Computed values

We ran MS0 on VCd3 in Pm-3m (remark: doubtful: the cell isn't fully relaxed) and found that its near-Fermi-level density of states (DOS, window half-width ≈ 0.2 eV) is 0.611 states/eV per atom, its mean magnitude of the group velocity on the Fermi surface is 5.689 10⁵ m/s, its spin polarization around the Fermi energy is 13.71 % and its largest on-site spin moment is 2.570 μ_B.
When DyTi2InGa3 in Fmm2 (shear strain of +3.6% between the [001] and [010] directions) is calculated with PBEsol, the near-Fermi-level density of states (DOS, window half-width ≈ 0.2 eV) is 1.771 states/eV per atom, the spin polarization around the Fermi energy is -54.13 %, the largest on-site spin moment is 4.711 μ_B and the shear stress is 1.376 GPa.
When β-MoB in Cmcm (-0.5% biaxial strain in the (100) plane) is calculated with PBEsol, the near-Fermi-level density of states (DOS, window half-width ≈ 0.2 eV) is 0.451 states/eV per atom, the mean magnitude of the group velocity on the Fermi surface is 5.759 10⁵ m/s, the strain energy Es is 0.956 meV/atom and the average in-plane stress (tensile positive) is -3.094 GPa.
We ran HSE06 on Cu4NiCd in P4/mmm and found that its near-Fermi-level density of states (DOS, window half-width ≈ 0.2 eV) is 0.237 states/eV per atom.
We ran WC on MoCo3 in P-6m2 and found that its near-Fermi-level density of states (DOS, window half-width ≈ 0.2 eV) is 1.138 states/eV per atom, its mean magnitude of the group velocity on the Fermi surface is 2.895 10⁵ m/s, its spin polarization around the Fermi energy is -21.83 % and its largest on-site spin moment is 1.641 μ_B.
We ran PBEsol on LiAuZn2Ge in I4mm and found that its near-Fermi-level density of states (DOS, window half-width ≈ 0.2 eV) is 0.362 states/eV per atom.
We ran AM05 on Fe3PtNi2 in Cmmm (+1.2% shear strain between [001] and [100]) and found that its near-Fermi-level density of states (DOS, window half-width ≈ 0.2 eV) is 0.621 states/eV per atom, its spin polarization around the Fermi energy is -40.84 % and its largest on-site spin moment is 2.682 μ_B.
When Cu5Sn4 in I4/mmm is calculated with SG4, the near-Fermi-level density of states (DOS, window half-width ≈ 0.2 eV) is 0.391 states/eV per atom.
We ran r²SCAN on Ti5Nb4Al in P4/mmm and found that its near-Fermi-level density of states (DOS, window half-width ≈ 0.2 eV) is 1.627 states/eV per atom.
When LaHgGa2Al4 in P4/mmm is calculated with HSE06, the near-Fermi-level density of states (DOS, window half-width ≈ 0.2 eV) is 0.235 states/eV per atom.
When MoInOF2 in P4/mmm is calculated with r²SCAN, the near-Fermi-level density of states (DOS, window half-width ≈ 0.2 eV) is 0.499 states/eV per atom.
When MnTiSb2 in P-3m1 (on the lattice of MnHfSb2) is calculated with r²SCAN, the near-Fermi-level density of states (DOS, window half-width ≈ 0.2 eV) is 0.383 states/eV per atom, the mean magnitude of the group velocity on the Fermi surface is 4.090 10⁵ m/s, the spin polarization around the Fermi energy is -0.33 %, the isotropic shear modulus μ (Hill approximation) is 37.35 GPa, the Hill Young's modulus EH is 90.48 GPa and the C11 is 93.99 GPa.
We ran LDA on Pt2Cu3Al5 in P4/mmm (+3.6% [110] uniaxial strain, lateral dimensions fixed) and found that its near-Fermi-level density of states (DOS, window half-width ≈ 0.2 eV) is 0.276 states/eV per atom.
When MgTi2N in C2/m is calculated with r²SCAN, the near-Fermi-level density of states (DOS, window half-width ≈ 0.2 eV) is 0.688 states/eV per atom and the mean magnitude of the group velocity on the Fermi surface is 2.456 10⁵ m/s.
When Cu5Hg in Cmmm is calculated with r²SCAN, the near-Fermi-level density of states (DOS, window half-width ≈ 0.2 eV) is 0.281 states/eV per atom, the isotropic shear modulus μ (Hill approximation) is 40.34 GPa, the Hill Young's modulus EH is 110.5 GPa, the νH is 0.369, the longitudinal sound speed in the polycrystalline material is 4.199 km s⁻¹ and the polycrystalline shear wave velocity is 1.913 km s⁻¹.
We ran HSE06 on Au6Si in R-3m and found that its near-Fermi-level density of states (DOS, window half-width ≈ 0.2 eV) is 0.229 states/eV per atom.
When HfTi5Ga4 in P4/m (on the lattice of HfTi5Si4) is calculated with SCAN, the near-Fermi-level density of states (DOS, window half-width ≈ 0.2 eV) is 1.171 states/eV per atom.
When MgPd2Ag in Fm-3m is calculated with r²SCAN, the near-Fermi-level density of states (DOS, window half-width ≈ 0.2 eV) is 0.193 states/eV per atom, the isotropic shear modulus μ (Hill approximation) is 27.29 GPa, the Hill Young's modulus EH is 76.24 GPa, the energy relative to the P4/mmm phase is 6.80 meV/atom and the νH is 0.397.
When PdAuCu3In in P3m1 is calculated with WC, the near-Fermi-level density of states (DOS, window half-width ≈ 0.2 eV) is 0.338 states/eV per atom.
We ran PBEsol on Y3ZrRh4 in P4/mmm (remark: doubtful: the k-mesh, or the interpolation on it, may be too coarse) and found that its near-Fermi-level density of states (DOS, window half-width ≈ 0.2 eV) is 0.517 states/eV per atom.
When Ba2CuCd4Al3 in P-4m2 is calculated with WC, the near-Fermi-level density of states (DOS, window half-width ≈ 0.2 eV) is 0.505 states/eV per atom.
When Sc3Ru2Ga in P4/mmm is calculated with HSE06, the near-Fermi-level density of states (DOS, window half-width ≈ 0.2 eV) is 0.357 states/eV per atom, the isotropic shear modulus μ (Hill approximation) is 66.73 GPa, the Hill Young's modulus EH is 169.8 GPa, the C11 is 229.8 GPa, the C12 is 72.99 GPa and the C13 is 84.33 GPa.
As measured, Al (Fm-3m) has a shear modulus of 27 GPa (fcc), a Young's modulus of 69 GPa (wire), a C11 of 106.75 GPa (single crystal, 298 K) and a C12 of 62 GPa (fcc, single crystal, 298 K). When face-centered cubic aluminium is calculated with PBEsol, the near-Fermi-level density of states (DOS, window half-width ≈ 0.2 eV) is 0.392 states/eV per atom, the mean magnitude of the group velocity on the Fermi surface is 14.95 10⁵ m/s, the isotropic shear modulus μ (Hill approximation) is 34.36 GPa, the Hill Young's modulus EH is 90.58 GPa, the C11 is 121.6 GPa and the C12 is 63.74 GPa.
When La2GaAl4Si in Amm2 is calculated with vdW-DF-C09 (remark: doubtful), the near-Fermi-level density of states (DOS, window half-width ≈ 0.2 eV) is 0.303 states/eV per atom.
We ran MN15-L on Cr5Si in Cmmm and found that its near-Fermi-level density of states (DOS, window half-width ≈ 0.2 eV) is 0.403 states/eV per atom.
When rock-salt YTe in Fm-3m is calculated with PBEsol, the near-Fermi-level density of states (DOS, window half-width ≈ 0.2 eV) is 0.566 states/eV per atom and the mean magnitude of the group velocity on the Fermi surface is 7.925 10⁵ m/s.
We ran r2SCAN-L on Ti4Mo3 in C2/m and found that its near-Fermi-level density of states (DOS, window half-width ≈ 0.2 eV) is 1.312 states/eV per atom.
We ran r²SCAN on BaPd2As2 in C2/m (at 3 GPa) (remark: doubtful) and found that its near-Fermi-level density of states (DOS, window half-width ≈ 0.2 eV) is 0.417 states/eV per atom.
We ran r²SCAN on Pd2NiSn4 in R-3m (+1.5% uniaxial strain along [1-100]) and found that its near-Fermi-level density of states (DOS, window half-width ≈ 0.2 eV) is 0.351 states/eV per atom, its strain energy Es is 1.067 meV/atom and its uniaxial stress σ (positive in tension) is 1.160 GPa.
We ran PBEsol on V4CrCo3 in P4/mmm (ε_biax = -1% in the (001) plane) and found that its near-Fermi-level density of states (DOS, window half-width ≈ 0.2 eV) is 1.010 states/eV per atom, its spin polarization around the Fermi energy is 50.39 %, its largest on-site spin moment is 1.191 μ_B, its strain energy Es is 2.447 meV/atom and its average in-plane stress (tensile positive) is -3.096 GPa.
When W3Sn in Pm-3n is calculated with r²SCAN, the near-Fermi-level density of states (DOS, window half-width ≈ 0.2 eV) is 0.511 states/eV per atom, the isotropic shear modulus μ (Hill approximation) is 119.9 GPa, the Hill Young's modulus EH is 311.9 GPa, the C11 is 487.4 GPa, the C12 is 148.1 GPa and the C44 is 94.75 GPa.
When LaCoIn5 in P4/mmm is calculated with PBEsol, the near-Fermi-level density of states (DOS, window half-width ≈ 0.2 eV) is 0.386 states/eV per atom.